First-principles data

* clean Rh(111) surface, surface Rh atom (bonded to H and 9 Rh, and to C of the adsorbate; 0.2 Å above the adsorbate-free surface's top heavy atom) beside the adsorbed product of the step OMe* → H2C=O* + H* (earlier: OMe is adsorbed alone), 1.01 nm⁻² coverage: PBEsol ΔSCF on r²SCAN+rVV10 geometries (remark: the product may have lower forms) BE(Rh 3d5/2) relative to the Fermi edge with single-line experimental calibration 307.02 eV, XPS chemical shift of Rh 3d5/2 from the substrate component -0.19 eV